Calculated properties

At the r2SCAN level, interstitial Na (Na_i) in AlTi2N [P63/mmc] (remark: not checked against measurements) shows a Na defect formation energy (reference: elemental bulk Na) of 4.85 eV.

At the r2SCAN+rVV10 level, a C atom (bonded to 3 H and Si, and to Hf of the surface) of intact adsorbed SiMe4 on HfO2(001) (monoclinic, clean surface) (adsorbate coverage of 0.95 per nm²) (remark: the surface is metastable, as it has a lower form) shows a d_min(C–H) of 1.09 Å, a largest bonded C–H distance of 1.10 Å, a C–Si bond length of 1.90 Å, a d(C–Hf_surf) of 2.75 Å and a height h above the top non-H atom of the adsorbate-free slab of 1.5 Å.